Computed values

PW91 predicts that ordered HfSi₀.₅Ge₀.₅ [Pmmm] (remark: doubtful) has a Fermi velocity averaged over the Fermi surface of 4.465 10⁵ m/s.
r²SCAN gives α-Zr [P6₃/mmc] (remark: doubtful) a Fermi velocity averaged over the Fermi surface of 3.384 10⁵ m/s.